| crystal | space group | system | method | work function [eV] |
|---|---|---|---|---|
| ScCr₆Ge₆ | Amm2, no. 38 | (010) face, 2 Ge termination above 2 Cr | r²SCAN | 4.66 |
| LiCo₂Ge | Fm3̄m, no. 225 | (100) face, 2 Co termination above LiGe | r²SCAN | 4.53 |